Calculations on a vacant yttrium site (Va(Y)) in cubic yttrium oxide (No. 206) (charge +2, spin 3/2, on the Y site with 6 O at a mean 2.28 Å, about C2 symmetry, nucleus: Y with 6 O at 2.20 to 2.40 Å, 2.4 Å from the atom with the most spin, mean of 2 alike) with HSE06 (remark: the state is in doubt; the ground state is unsure; the isotropic part lacks core polarization) yield an isotropic HFCC of ⁸⁹Y of 1.18 MHz and an Y-89 axial HFCC b (A∥ = a_iso + 2b) of -0.21 MHz.